Simulation summary

We ran r2SCAN on triclinic SrCaAl₂Si₂N₆ (P1) and found that its constant-volume specific heat (Cv, 298 K) is 0.602 J/(g K).